rev-vdW-DF2 gives the reaction SiH4* → SiH3* + H* on Si-terminated TaSi2(10-12) precovered with 7.9 Br per nm² (1.53 nm² cell) (remark: this method missed its lab check on clean surfaces' barriers; the surface itself rearranges; an adsorbed state may be short-lived; the layer has a lower arrangement that the search missed; the layer rearranges into a higher form than its reference, and a lower one may exist; may include a further rebuilding of the surface; getting through the layer probably has a higher barrier) a reverse activation barrier from the separately adsorbed products of 0.61 eV.
r2SCAN predicts that polar o-HfO2 with 6.25% of the cations replaced by Sr and 3.12% of the O sites left vacant as compensation (film constrained in plane to the (111) net of the polar phase, biaxially strained by 0%, own lowest-energy orientation, alloy modeled by one Hf30Sr2O62 SQS) (remark: not checked against measurements) has a shortest edge of the pseudocubic cell of 5.036 Å, a middle edge of the pseudocubic cell of 5.112 Å and a longest edge of the pseudocubic cell of 5.272 Å.
TASK on r2SCAN geometries gives C2/m β-Ga2O3 with 1.67% V substitution on the Ga sublattice (6.3×10²⁰ dopants/cm³) (periodic supercell, dopant charge state q = 0, site next to 6 O, undoped r2SCAN cell parameters, SOC not included) (remark: not checked against measurements) a calculated mean energy of the second-lowest majority-spin V d level in the gap (above the valence band edge) of 2.64 eV, a calculated bottom of the second-lowest majority-spin V d level in the gap (above the valence band edge) of 2.64 eV, a calculated top of the second-lowest majority-spin V d level in the gap (above the valence band edge) of 2.65 eV, a filling of the second-lowest majority-spin V d level in the gap of 100 % and a share on V of the second-lowest majority-spin V d level in the gap of 86 %.
PBE0-D3(BJ)/SMD//B3LYP-D4 predicts that the aqueous cleavage of the Si-Sb bond of Si(OH)3-SbH2 (a cluster model of antimony-doped silicon) by F⁻ (with 3 extra explicit water molecules and 1 M etchant, via an associative route) (remark: this method missed its lab check; the change with temperature is unreliable) has a log10 of the Eyring rate per bond in s⁻¹ (80 °C, 1 mol/L of etchant) of 4.5.
r2SCAN+rVV10 gives the etch step *SnF + HF(g) → *SnF-F + H (on 1 O) (HF splitting its H-F bond; once the site has reacted with 1 HF) on clean (110) face of SnO2 in the tetragonal rutile structure (1.29 nm² surface cell) (remark: not checked against measurements; sensitive to the slab's thickness) an adsorption energy before reaction (negative if bound) of -1.20 eV and a reaction energy (from the separated reactants to the product) of -0.55 eV.
ωB97M-V//r2SCAN+rVV10 predicts that the reaction SnI3* + F* + SiI4(g) → SnI4* + SiFI3(g) at a top Sn atom (originally bonded to 6 F) on (001) SnF4 surface (1.65 nm² surface cell) (remark: not checked against measurements; a state may be metastable) has a reaction energy of the ligand's uptake of -0.62 eV.
transition-state theory on rev-vdW-DF2//r2SCAN+rVV10 predicts that the reaction B(CH3)3(g) → B(CH3)2* + CH3* (dissociative adsorption) at two neighbouring top atoms (bare C and bare C) on otherwise H-covered diamond(111) (0.88 nm² cell) (remark: r2SCAN+rVV10 missed its lab check on barriers; a spin crossing wasn't calculated) has a log10 of the rate constant of crossing the barrier in s⁻¹ (from the adsorbed state, 700 °C) of 11.4, a log10 of the rate constant of crossing the barrier in s⁻¹ (from the adsorbed state, 900 °C) of 11.8 and a log10 of the rate constant of crossing the barrier in s⁻¹ (from the adsorbed state, 1100 °C) of 12.1.
harmonic transition-state theory on optB88-vdW//rev-vdW-DF2 gives the Al–Cl bond-breaking step Al[MeC(NMe)2]Cl2* → Al[MeC(NMe)2]Cl* + Cl* on RuAl(110) (mixed Al/Ru termination) (Me-amd: N,N'-dimethylacetamidinate) (remark: the same calculation in rev-vdW-DF2 missed its lab check on barriers) a log10 of the forward rate constant in s⁻¹ (200 °C) of 11.1, a log10 of the forward rate constant in s⁻¹ (300 °C) of 11.3, a log10 of the forward rate constant in s⁻¹ (400 °C) of 11.4, a log10 of the backward rate constant in s⁻¹ (300 °C, per site at unit coverages) of 9.8 and a log10 of the reaction probability per collision from the gas (300 °C) of 0.0.
LAK on r2SCAN geometries predicts that an O atom (bonded to 2 In, 1 Ga and 1 Zn; 2.59 Å from the defect) at interstitial H (charge -1; as a hydroxyl; nearest metals Ga at 2.6 Å, In at 2.7 Å, In at 2.8 Å, In at 3.0 Å and In at 3.4 Å) in amorphous In-Ga-Zn oxide (In:Ga:Zn = 3:2:1) (remark: such values missed their lab check; a learned potential made the glass; it may ionize in a larger cell; metals trap two of the electrons, and in HSE06 such forms are almost never as stable as charge +1) has a quadrupole coupling C_Q of ¹⁷O of -2.50 MHz.
transition-state theory on rev-vdW-DF2 on r2SCAN+rVV10 geometries predicts that one H2O molecule in amorphous GeS2 (remark: not checked against measurements; a learned potential made the glass; may hold only below about 10^3 Pa; uncertain by an order of magnitude or more; a real film may be far more permeable; in some cells a lower path may be missing, or what the saddle joins is unconfirmed, or the barrier is only a lower bound for its path, or one of the path's saddles is unconfirmed, so the barrier may be too low, or the top is approximate, as no saddle converged) has a log10 of the permeability in mol/(m s Pa) (dilute gas, 25 °C, median over 5 cells) of -16.3.
B3LYP-D4/C-PCM with 12 explicit outer waters predicts that aqueous [Pb(H2PO4)2(H2O)3] (roughly square pyramidal, singlet, ligand bound by 2 phosphoryl O, protonated at phosphoryl O ×4; ligand, in any protonation state: phosphate) has a mean bond length from Pb to the ligand's phosphoryl O of 2.431 Å, a mean bond length from Pb to water of 2.682 Å, a number of hydrogen bonds donated to the outer waters of 5 and a number of hydrogen bonds accepted from the outer waters of 7.
PBE0-D3(BJ)/SMD//B3LYP-D4 with no outer waters predicts that the aqueous conversion of [LaF2(OH)(H2O)5] (distorted square antiprismatic, singlet) to [LaF2(OH)(H2O)3] (octahedral, singlet) (stoichiometry completed with H₂O(l)) (remark: not checked against measurements) has a standard Gibbs energy change at 25 °C of -22.2 kJ/mol.
optB86b-vdW gives a bilayer of H-WSTe (S-W-Te from the bottom) in AbA AcA stacking (atomic planes listed from the bottom, A/B/C for anions and a/b/c for cations) (remark: not checked against measurements; rough, as the gap is nearly or fully closed) an electrostatic potential step (vacuum above minus below) of 2663.4 mV.
r2SCAN with half a core hole predicts that an O atom (neighbours Ga at 1.81 Å (which has 4 O), Ga at 1.86 Å (4 O), Zn at 2.00 Å (4 O)) in a-InGaZnO4 at a low density of 5.24 g/cm³ (quenched, defect-free, sample ID 8, 1 eV broadening applied, energy calibrant: measured ZnO peak) (remark: such values missed their lab check; a learned potential made the glass) has an onset of the O K-edge absorption (where the cross-section reaches 0.25 Mb) of 532.91 eV, a centroid of the O K-edge absorption (over 528 to 548 eV) of 539.19 eV, a peak energy of the O K-edge absorption (1st of 2 peaks) of 535.5 eV and a peak energy of the O K-edge absorption (2nd of 2 peaks) of 538.9 eV.
RPBE//rev-vdW-DF2 predicts that the reaction Cu(P(CH3)3)(acac)* → Cu(CH3C(O)CHC(CH2)O)(P(CH3)3)* + H* on Al/Cu-terminated η2-CuAl(001) (axes b < c < a) (acac: acetylacetonate) has an activation barrier from the adsorbed reactant of 0.76 eV and an energy of the transition state relative to the gas-phase reactant of -0.57 eV.
r2SCAN predicts that Te on As's site next to a vacancy of In in CuAu-I ordered InGaAs2 [P-4m2] (In and Ga in alternate (001) planes (the real alloy is mostly random), charge -2, atom: Te with 2 Ga at 2.68 Å and 1 In at 2.81 Å, part of the defect) has a Bader charge of Te (ground state) of -0.42 e.
r2SCAN-D4/SMD//B3LYP-D4 predicts that Si–Si bond cleavage by water in the Si cluster model Si(SiH3)F2-SiH3 in the aqueous phase (microsolvated by 4 additional waters, in pure water, associative channel) (remark: this method missed its lab check) has a Gibbs energy barrier at 25 °C (largest rise from the reactants or any minimum reached first) of 68.7 kJ/mol and a log10 of the Eyring rate per bond in s⁻¹ (25 °C, in pure water) of 0.8.
r2SCAN predicts that an O atom (bonded to 1 In, 2 Ga and 1 Zn; 4.00 Å from the defect) at interstitial H (charge -1; as a hydroxyl; nearest metals Zn at 2.3 Å, Ga at 2.6 Å, In at 2.7 Å, In at 2.7 Å and In at 2.8 Å) in a-InGaZnO (In:Ga:Zn = 1:2:1) (remark: such values missed their lab check; a learned potential made the glass; metals trap two of the electrons, and in HSE06 such forms are almost never as stable as charge +1; includes a lasting rearrangement of the glass) has a quadrupole coupling C_Q of ¹⁷O of -2.57 MHz and a field-gradient asymmetry η of 0.49.
LAK ΔSCF on r2SCAN geometries gives a Ga atom (with a share of the trapped electrons; neighbours O at 1.87, 1.89 and 1.94 Å; nearest metal Ga at 2.67 Å; 1.43 Å from the defect) at an O vacancy (charge 0; the missing O was bonded to 2 Ga and 1 Zn; nearest metals Ga at 1.4 Å, Ga at 1.7 Å, Zn at 2.1 Å, Ga at 3.5 Å and Ga at 3.8 Å) in amorphous Ga-Zn oxide (Ga:Zn = 2:1) (remark: not checked against measurements; a learned potential made the glass) a core-level Ga 2p binding-energy shift (relative to its element's mean in the defect-free film) of -0.34 eV.
HSE06 predicts that Nb on Hf's site next to interstitial O in monoclinic HfO2 [P21/c] (charge 0, spin 1/2, about C1 symmetry, nucleus: O with 3 Hf at 2.04 to 2.16 Å, 2.55 Å from the atom with the most spin) (remark: this charge is never the stable one) has a net p spin on the atom (in its PAW sphere) of 0.025 electrons.
r2SCAN+rVV10 predicts that one Ne atom in amorphous phase of HfAl2O5 (lowest-energy interstitial site of one cell, centre 2.37 Å from the nearest pristine host atom, shortest contact with the host Ne···O 2.45 Å, static configuration) (remark: a learned potential made the glass) has a Bader charge of Ne of -0.06 e, a largest displacement of an atom of the glass of 0.15 Å and a strain energy of the glass of 0.08 eV.
r2SCAN predicts that sodium impurity atoms dissolved in NbN [P-6m2] (element-rich limits at μ_i = μ_i(pure element) or where a vacancy formation energy reaches zero, other compounds neglected) (remark: this method missed its lab check; a structure wasn't relaxed in its final electronic state; this route is in doubt) has an equilibrium activation energy of diffusion by Nb vacancies, from its most stable site (Nb-rich) of 5.74 eV and an equilibrium activation energy of diffusion by Nb vacancies, from its most stable site (N-rich) of 3.08 eV.
PBE0-D3(BJ)//ωB97X-D3(BJ) gives the precursor complex in the gas-phase ligand metathesis of SiH2(CH3)2 with AlH3 giving SiH3CH3 and AlH2(CH3) (multiplicity = 1) (remark: not checked against measurements) an enthalpy at 298 K relative to the separated reactants of -41.2 kJ/mol.
r2SCAN gives the asymmetric 61.9° (1 -5 5)/(-7 -1 1) Σ17 CSL boundary in CoSi2 (CaF2 structure) decorated with O interstitials (site 26 of 77, sorted from most to least stable with an ML potential, 0.99 solute atoms nm⁻²) (remark: not checked against measurements; may depend on the cell's size) a segregation energy from its most stable site in bulk CoSi2 (negative if bound) of -0.06 eV.